HSE06 predicts that MoKCs2BrF5 in I4mm, No. 107 (remark: without LO-TO splitting) has a highest phonon wavenumber at q = 0 (without LO–TO splitting) of 480 cm^-1.
r²SCAN predicts that Cu8Mn in I4/mmm, No. 139 (in the unit cell of MnPt8) (remark: without LO-TO splitting) has a highest phonon wavenumber at q = 0 (without LO–TO splitting) of 133 cm^-1.
rVV10 predicts that Mn2ZrS6 in P-3m1, No. 164 (remark: without LO-TO splitting) has a highest phonon wavenumber at q = 0 (without LO–TO splitting) of 359 cm^-1.
PET-MAD-S 1.6 (machine-learned potential) predicts that ZnZr2C in R-3m, No. 166 (remark: without LO-TO splitting) has a highest phonon wavenumber at q = 0 (without LO–TO splitting) of 536 cm^-1.